Q: What does LDA give for Rb₂ReBr₆ (space group Fm-3m, #225) (remark: not the ground state)?
A: The total magnetic moment per atom is 0.33 μ_B/atom.

Q: What does r2SCAN+rVV10 give for ordered PtSe₁.₈Te₀.₂ (space group P1, #1)?
A: The lattice constant a is 3.769 Å, the unit-cell parameter b is 6.434 Å and the c-axis length is 14.04 Å.

Q: What does r2SCAN-L give for neutral antisite silicon on the iridium sublattice (Si_Ir) in LaIrSiP (space group P4/nmm, #129) (32 atoms per supercell, pure elements as reference) (remark: doubtful: it includes the strain energy of another functional's geometry)?
A: The E_form is 2.49 eV.

Task: estimate the SOGGA result for Pd4Ag5 (space group I4/mmm) (remark: doubtful: it includes the strain energy of another functional's geometry).
Answer: ΔEf -0.02 eV atom⁻¹

Q: What does SCAN+rVV10 give for sulfur substituting for oxygen (S_O) (site 5 of 5) in H₂CuSeO₅ (space group P-1, #2) (sublattice concentration 1/20) (remark: doubtful: it includes the strain energy of another functional's geometry)?
A: The energy of substitution is 2.27 eV.

Q: What does r2SCAN+D3(BJ) give for neutral interstitial gold (Auᵢ) in ScAuO₃ (space group Cmmm, #65) (30-atom host supercell)?
A: The total spin magnetic moment of the cell is 1 Bohr magnetons and the largest local magnetic moment (spin contribution) is 0.241 Bohr magnetons.

Task: estimate the HSE06 result for a (100)-oriented surface of Au₂Ag₈In (space group C2/m, #12) (14.2 Å slab).
Answer: calculated bandgap 0.00 eV

Q: What does r2SCAN give for the (010) surface of Sn2Si5C (space group Cm) (5.8 Å film)?
A: The surface formation energy is 1.17 J m⁻².

Q: What does HISS+SOC give for BaCaAu₂As₂ (space group P-3m1, #164)?
A: The calculated highest occupied to lowest unoccupied eigenvalue gap is 0.000 eV.

Task: estimate the MACE-MPA-0+D3(BJ) (machine-learned potential) result for a (11-20)-oriented surface of NaLiBe₂P₂ (space group P-3m1, #164) (7.3 Å slab).
Answer: surface formation energy 1.12 J m⁻²

Task: estimate the HSE06 result for Zr₅TiN₆ (space group P-3m1, #164).
Answer: electronic density of states near the Fermi level (within about 0.4 eV) 0.296 states/eV per atom

Task: estimate the r2SCAN result for a neutral La vacancy (next to 2 P, 1 Sb and 3 Te) in La8SbP3Te4 (space group R-3m) (32-atom cell).
Answer: electronic density of states near the Fermi level (within about 0.4 eV) 0.363 states/eV per atom

Q: What does PET-OMat-S (machine-learned potential) give for a neutral missing niobium atom (V_Nb) (site 2 of 4) in Nb₂CN (space group P3m1, #156) (32 atoms per supercell, pure elements as reference)?
A: The E_form is 2.49 eV.

Task: estimate the PBEsol result for Si substituting for C in SrCF (space group C2/m) (1 in 8).
Answer: calculated largest eigenvalue gap in the neighborhood of the Fermi level 1.746 eV and calculated highest occupied to lowest unoccupied eigenvalue gap 1.746 eV

Q: What does r2SCAN give for sulfur substituting for tellurium (S_Te) in K₃TeH (space group Pm-3m, #221) (sublattice concentration 1/8)?
A: The lattice constant a is 5.303 Å, the average bond length at the dopant site (12 nearest neighbors) is 3.666 Å and the ΔV/V (per-atom volumes) is -1.961 %.

Task: estimate the HISS result for a (101)-oriented surface of V₃W₂Al (space group P4/mmm, #123) (11.7 Å slab).
Answer: WF 3.73 eV

Q: What does r2SCAN+rVV10 give for Cd substituting for Bi in GeBi2Te4 (space group R-3m) (1 in 8)?
A: The energy of substitution is 0.19 eV.

Task: estimate the HSE06 result for CdZn₂S₃ (space group Cm, #8).
Answer: calculated largest eigenvalue gap in the neighborhood of the Fermi level 2.762 eV and calculated highest occupied to lowest unoccupied eigenvalue gap 2.762 eV

Task: estimate the PBEsol result for a (100)-oriented surface of Ir₈Co (space group I4/mmm, #139) (8.0 Å slab).
Answer: surface formation energy 3.36 J m⁻²

Task: estimate the r2SCAN+D3(BJ)-ATM result for neutral antisite gallium on the bismuth sublattice (Ga_Bi) in BiGaO₃ (space group Cm, #8) (30 atoms per supercell, pure elements as reference).
Answer: E_form 0.04 eV

Task: estimate the r2SCAN+rVV10 result for Au₃Ag₄ (space group C2/m, #12).
Answer: volume 17.4 Å³/atom

Q: What does PBEsol give for the (11-20) surface of KBiSSe (space group R3m) (6.2 Å film)?
A: The valence band maximum below the vacuum level is 4.48 eV.

Task: estimate the r2SCAN result for neutral interstitial aluminum (Alᵢ) in Ga₆AlPAs₆ (space group R3m, #160) (42 atoms per supercell, pure elements as reference).
Answer: E_form 3.84 eV

Task: estimate the PET-OMAD-S+D3(BJ) (machine-learned potential) result for AgPbI₃ (space group Cmc2₁, #36).
Answer: bulk modulus B0 18 GPa